First-principles data

| formula | space group | functional | result |
|---|---|---|---|
| MgPd3Al9 | C2/m | DFT-r2SCAN | Pd 4d orbital occupancy per atom 9.3; mean energy of the filled palladium 4d states measured from the Fermi level -4.56 eV; Al 3p orbital occupancy per atom 2.3; mean energy of the filled aluminum 3p states measured from the Fermi level -4.26 eV |
| Al4Au3Ca2Ge2 | Cmmm | DFT-r2SCAN | spectral width of the indefinite-permittivity range 0.00 eV; mean interband ε″ (800–2500 nm) 27 |
| Br5NpTl | C2/c | r2SCAN+rVV10 | energy separation to the next valence band of the same spin 0.25 eV |
| Lu4O12Zr3 | P1 | DFT-r2SCAN | ⟨q_Bader⟩(Lu) 2.21 e; ⟨q_Bader⟩(Zr) 2.67 e; ⟨q_Bader⟩(O) -1.40 e |